Computed values

r²SCAN on r²SCAN+rVV10 geometries gives the reaction Si-O + H2S → Si-SH + H-O of one molecule with one Si-O bond in phosphosilicate glass (PSG) with P:Si = 1:8 (Si32P4O74 model) (one site picked for a low-lying product, d(Si–O) = 1.63 Å, ∠Si–O–Si = 137°, attacked Si bound to 4 O, leaving O to 2 Si) (remark: barely checked against measurements; the glass is a bond-switching model; probably about 0.2 eV too low, to judge by coupled cluster on molecules) a transition state energy ETS (referenced to the free gas and pristine glass) of 3.03 eV and a reaction barrier measured from the molecule's most stable state beside the bond of 3.19 eV.
PBE0-D3(BJ) on r²SCAN+rVV10 geometries gives the reaction Se-Se + H2O → Se-OH + H-Se of one molecule with one Se-Se bond in amorphous As2Se3 (at one 2.36 Å bond picked for a low transition state, with the attacked Se bonded to 1 Se and 1 As, and the leaving Se to 1 Se and 1 As at an angle of 99° to the bond) (remark: barely checked against measurements; a learned potential made the glass; probably about 0.2 eV too low, to judge by coupled cluster on molecules; a higher saddle may lie on the way) a transition state energy ETS (referenced to the free gas and pristine glass) of 1.24 eV and a reaction barrier measured from the molecule's most stable state beside the bond of 1.43 eV.
HSE06-D3(BJ)//r²SCAN+rVV10 with a CCSD(T) cluster correction predicts that the etch step (*Si)SiCl3 + Br(g) → *Si• + SiBrCl3(g) (Br• breaking the last Si-Si back bond; once the site has reacted with 2 Cl2) on dimer-reconstructed Si(100)-(2×1) surface with each dimer atom capped by one Cl (simulation cell with a 1.18 nm² cross-section parallel to the surface) (remark: this method missed its lab check on barriers; a lower path may exist; includes the strain of a crowded layer; semilocal DFT tends to lower or remove radicals' barriers; without the halogen atom's spin-orbit coupling) has a saddle-point energy relative to the separated reactants of 0.64 eV.
HSE06-D3(BJ)//r²SCAN+rVV10 with a CCSD(T) cluster correction predicts that the etch step (*O)SiF3 + HCl(g) + H2O(g) → *OH + H2O(g) + SiClF3(g) (HCl breaking the last Si-O back bond, with H2O as the proton's relay; once the site has reacted with 2 HF) on α-cristobalite SiO2(101) at a single-silanol coverage of 4.9 groups/nm² (computational cell spanning 1.63 nm² in the surface plane) (remark: r2SCAN+rVV10 missed its lab check on barriers; a higher saddle may lie on the way; the saddle covers only a later part of the step; the saddle may be that of another motion) has a saddle-point energy relative to the separated-reactant asymptote of 0.29 eV.
PBE0-D3(BJ) on r²SCAN+rVV10 geometries predicts that the reaction Si-O + NH3 → Si-NH2 + H-O of one molecule with one Si-O bond in amorphous HfSiO4 (at one 1.59 Å bond picked as typical, with the attacked Si bonded to 4 O, and the leaving O to 1 Si and 1 Hf at an angle of 157° to the bond) (remark: barely checked against measurements; a learned potential made the glass; probably about 0.2 eV too low, to judge by coupled cluster on molecules; the search is unsure in glasses with a metal; the attacked bond doesn't fully break; a higher saddle may lie on the way) has a transition state energy ETS (referenced to the free gas and pristine glass) of 1.55 eV.
r²SCAN+rVV10 predicts that the reaction Si-CH3 + H2S → Si-SH + CH4 of one molecule with one Si-CH3 bond in amorphous carbon-doped silicon oxide (SiCOH) with a methyl/Si molar ratio of one third (represented by Si30C10O55H30) (at one 1.84 Å Si–C linkage selected for a low-energy final state, target Si bonded to 3 O and 1 C, leaving C to 3 H and 1 Si, with Si–C–X angles of 110°, 111° and 112°) (remark: barely checked against measurements; the glass is a bond-switching model; probably about 0.2 eV too low, to judge by coupled cluster on molecules) has a transition state energy ETS (referenced to the free gas and pristine glass) of 2.19 eV and a reaction barrier measured from the molecule's most stable state beside the bond of 2.63 eV.
r²SCAN on r²SCAN+rVV10 geometries gives the reaction Si-O + CH3OH → Si-OCH3 + H-O of one molecule with one Si-O bond in organosilicate glass (SiCOH) with one methyl group to each Si (modelled as Si22C22O33H66) (lowest found in a search over such bonds) (remark: barely checked against measurements; the glass is a bond-switching model; probably about 0.2 eV too low, to judge by coupled cluster on molecules) a transition state energy ETS (referenced to the free gas and pristine glass) of 1.29 eV.
rev-vdW-DF2 on r²SCAN+rVV10 geometries gives the reaction Si-Si + H2 → Si-H + H-Si of one molecule with one Si-Si bond in SiOₓ glass (x = 1.75, simulated as Si40O70) (lowest of all such bonds tested) (remark: barely checked against measurements; the glass is a bond-switching model; probably about 0.2 eV too low, to judge by coupled cluster on molecules) a transition state energy ETS (referenced to the free gas and pristine glass) of 2.41 eV.
r²SCAN+rVV10 predicts that the reaction B-O + H2S → B-SH + H-O of one molecule with one B-O bond in borophosphosilicate glass (BPSG) with 3 B and 2 P atoms per 14 Si atoms (Si28B6P4O75 cell) (at a representative 1.38 Å B–O bond, attacked B coordinated by 3 O, leaving O by 1 B and 1 P, B–O–P angle 142°) (remark: barely checked against measurements; the glass is a bond-switching model; probably about 0.2 eV too low, to judge by coupled cluster on molecules) has a transition state energy ETS (referenced to the free gas and pristine glass) of 1.78 eV and a reaction barrier measured from the molecule's most stable state beside the bond of 1.93 eV.
r²SCAN on r²SCAN+rVV10 geometries predicts that the reaction Ti-O + H2 → Ti-H + H-O of one molecule with one Ti-O bond in glassy SrTiO3 (for one 1.99 Å bond taken as typical, with O (coordinated to 2 Ti and 2 Sr, at 86°, 97° and 101° to the bond) displaced from the attacked Ti (5-fold coordinated by O)) (remark: barely checked against measurements; a learned potential made the glass; other bonds change too; probably about 0.2 eV too low, to judge by coupled cluster on molecules; the search is unsure in glasses with a metal; reducing the cations instead may be far more favourable) has a transition state energy ETS (referenced to the free gas and pristine glass) of 1.87 eV.
r²SCAN+rVV10 gives the reaction Ge-Se + H2O → Ge-OH + H-Se of one molecule with one Ge-Se bond in glassy GeSe2 (local geometry of one site selected for a low transition state: Ge–Se 2.41 Å, Ge–Se–Ge 108°, 4 Se nearest neighbours at the attacked Ge, 2 Ge at the leaving Se) (remark: barely checked against measurements; a learned potential made the glass; probably about 0.2 eV too low, to judge by coupled cluster on molecules; the highest of 2 saddles) a transition state energy ETS (referenced to the free gas and pristine glass) of 0.22 eV and a reaction barrier measured from the molecule's most stable state beside the bond of 0.68 eV.
rev-vdW-DF2 on r²SCAN+rVV10 geometries predicts that the reaction W-O + HF → W-F + H-O of one molecule with one W-O bond in glassy WO3 (typical site: r(W–O) = 1.69 Å, attacked W bonded to 6 O, leaving O bonded to 1 W) (remark: barely checked against measurements; a learned potential made the glass; its cells are open ones, with large voids; probably about 0.2 eV too low, to judge by coupled cluster on molecules; the search is unsure in glasses with a metal; the attacked bond doesn't fully break) has a transition state energy ETS (referenced to the free gas and pristine glass) of 0.66 eV and a reaction barrier measured from the molecule's most stable state beside the bond of 1.05 eV.
PBE0-D3(BJ) on r²SCAN+rVV10 geometries gives the reaction Ge-Ge + HF → Ge-F + H-Ge of one molecule with one Ge-Ge bond in glassy GeSe (3-bond average, typical sites) (remark: barely checked against measurements; a learned potential made the glass; probably about 0.2 eV too low, to judge by coupled cluster on molecules; many such bonds gave no path) a transition state energy ETS (referenced to the free gas and pristine glass) of 1.70 eV and a reaction barrier measured from the molecule's most stable state beside the bond of 1.79 eV.
r²SCAN on r²SCAN+rVV10 geometries predicts that the reaction Y-O + NH3 → Y-NH2 + H-O of one molecule with one Y-O bond in glassy Y2O3 (lowest of all such bonds tested) (remark: barely checked against measurements; a learned potential made the glass; probably about 0.2 eV too low, to judge by coupled cluster on molecules; the search is unsure in glasses with a metal; the attacked bond doesn't fully break) has a transition state energy ETS (referenced to the free gas and pristine glass) of 0.14 eV.
r²SCAN+rVV10 gives the reaction Si-C + CH3OH → Si-OCH3 + H-C of one molecule with one Si-C bond in hydrogen-free silicon oxycarbide glass with 9 atomic percent carbon (simulated as Si42C10O64) (3-bond average, typical sites) (remark: barely checked against measurements; the glass is a bond-switching model; probably about 0.2 eV too low, to judge by coupled cluster on molecules) a transition state energy ETS (referenced to the free gas and pristine glass) of 2.72 eV.
r²SCAN+rVV10 predicts that the etch step (*N)(*O)2Si(NH2) + HF(g) + NH3(g) → (*N)(*O)2SiF + NH3(g) + NH3(g) (HF replacing NH2, with NH3 as the proton's relay) on amorphous Si2N2O with NH2, OH and NH surface densities of 1.7, 3.4 and 3.4 nm⁻², respectively (at the Si atom initially bonded to two O (1.63, 1.64 Å) and two N (1.71, 1.72 Å), 1.71 Å bond cleaved, 1.18 nm² surface cell) (remark: this method missed its lab check on barriers; a higher saddle may lie on the way; its edge-sharing tetrahedra may be unusually reactive; one patch of a glass that a learned potential made; one site of one small amorphous model; the saddle covers only a later part of the step; the saddle may be that of another motion; the surface is metastable, as it has a lower form) has a saddle-point energy relative to the separated-reactant asymptote of -1.30 eV and a max(E_later − E_earlier) over all pairs of states on the reaction pathway, desorption included of 1.31 eV.
PBE0-D3(BJ) on r²SCAN+rVV10 geometries gives the reaction Si-CH3 + H2S → Si-SH + CH4 of one molecule with one Si-CH3 bond in porous organosilicate glass (SiCOH) with two methyl groups to three Si (modelled as Si27C18O45H54) (at one 1.84 Å bond picked for a low transition state, with the attacked Si bonded to 3 O and 1 C, and the leaving C to 3 H and 1 Si at angles of 111°, 111° and 111° to the bond) (remark: barely checked against measurements; the glass is a bond-switching model; probably about 0.2 eV too low, to judge by coupled cluster on molecules) a transition state energy ETS (referenced to the free gas and pristine glass) of 2.13 eV and a reaction barrier measured from the molecule's most stable state beside the bond of 2.56 eV.
r²SCAN on r²SCAN+rVV10 geometries gives the reaction Sn-O + H2 → Sn-H + H-O of one molecule with one Sn-O bond in amorphous ZnSnO3 (at one 2 Å bond picked as typical, with the attacked Sn bonded to 5 O, and the leaving O to 2 Sn and 1 Zn at angles of 126° and 132° to the bond) (remark: barely checked against measurements; a learned potential made the glass; probably about 0.2 eV too low, to judge by coupled cluster on molecules; the search is unsure in glasses with a metal; reducing the cations instead may be far more favourable; the attacked bond doesn't fully break) a transition state energy ETS (referenced to the free gas and pristine glass) of 1.63 eV and a reaction barrier measured from the molecule's most stable state beside the bond of 1.13 eV.
rev-vdW-DF2//r²SCAN+rVV10 predicts that the reaction N-H* + SiCl4 → N-SiCl3* + HCl (first ligand exchange) on NH2/NH-terminated β-Si3N4(0001) (6.0 NH2 nm⁻², 6.0 NH nm⁻²) (cell cross-section 1.50 nm² parallel to the surface) (remark: r2SCAN+rVV10 missed its lab check on barriers; a lower path may exist) has a ΔETS with reactants at infinite separation as reference of -0.08 eV and a reverse barrier (from the adsorbed state) of 0.28 eV.
r²SCAN+rVV10 predicts that the reaction S-S + CH3OH → S-OCH3 + H-S of one molecule with one S-S bond in amorphous GeS2 (at one 2.06 Å bond picked for a low transition state, with the attacked S bonded to 1 S and 1 Ge, and the leaving S to 1 S and 1 Ge at an angle of 100° to the bond) (remark: barely checked against measurements; a learned potential made the glass; other bonds change too; probably about 0.2 eV too low, to judge by coupled cluster on molecules; the highest of 2 saddles; a higher saddle may lie on the way) has a transition state energy ETS (referenced to the free gas and pristine glass) of 2.25 eV and a reaction barrier measured from the molecule's most stable state beside the bond of 2.91 eV.